Computed values

## Zr5FePt2 (010) (space group No. 55), d_slab = 10.3 Å
rMS-RPBEl results
density of states within about 0.2 eV of the Fermi level: 0.901 states/eV per atom

## WMoCrC3 (11-20) (space group No. 156), d_slab = 4.3 Å
r²SCAN results
density of states within about 0.2 eV of the Fermi level: 0.683 states/eV per atom